First-principles data

InGaZnO4 (amorphous, low density, 5.24 g/cm³), Ga atom (bonded to 4 O; 3.94 Å from the defect) at interstitial H (charge -1; as H on metal; nearest metals Ga at 1.5 Å, Ga at 2.8 Å, Zn at 3.0 Å, Ga at 3.1 Å and Zn at 3.7 Å); HSE06 on r2SCAN geometries (remark: such values missed their lab check; a learned potential made the glass; usually not the lowest form at this charge); ⁷¹Ga quadrupole coupling constant (C_Q) 15.0 MHz